DFT results

rVV10 run on SnGeO2 (P4mm) (remark: doubtful: the cell and its end members may not have kept one structure) finished: SnO–GeO mixing energy (P4/nmm endmembers as reference) = 13.55 meV atom⁻¹